First-principles data

crystal  space group  case  functional  remark  result
wurtzite GaN  P63mc  Ir at an interstitial site, charge 0, spin 1/2, about Cs symmetry, nucleus: Ga with 4 N at 1.91 to 2.06 Å and 1 Ir at 2.43 Å, 2.43 Å from the atom with the most spin, mean of 2 alike  PBEsol on HSE06 geometries  the sign means little, as η is near 1  ⁶⁹Ga quadrupole coupling constant 26.9 MHz
β-Ga2O3  -  defect pair of a Mg-on-Ga substitution and an In-on-Ga substitution, charge +1, spin 1, on the Ga site with 6 O at a mean 2.00 Å and the Ga site with 6 O at a mean 2.00 Å, about C1 symmetry, nucleus: Ga with 6 O at 1.93 to 2.10 Å, 4.93 Å from the atom with the most spin  r²SCAN on HSE06 geometries  -  ⁶⁹Ga quadrupole coupling constant 17.3 MHz; net spin within the atom's Voronoi cell -0.006 electrons